Calculated properties

Calculations on a free-standing [001] nanowire (d = 1.56 nm) of zirconium disilicide (ZrSi₂) [Cmcm, orthorhombic] (wire stoichiometry Zr₁₄Si₂₈, 42 atoms in the 1D unit cell) with r2SCAN yield a proportion of bulk bonds up to 3.27 Å long missing from the unrelaxed as-cut structure of 15 % and a share of atoms with fewer nearest neighbours than in the bulk (ideal cut) of 55 %.
With r2SCAN, we obtain for a free-standing [110] nanowire (d = 2 nm) of molybdenum disilicide (MoSi₂) [I4/mmm, tetragonal] (wire stoichiometry Mo₃₆Si₇₀, 106 atoms in the 1D unit cell) a proportion of bulk bonds up to 3.13 Å long missing from the unrelaxed as-cut structure of 13 % and a share of atoms with fewer nearest neighbours than in the bulk (ideal cut) of 43 %.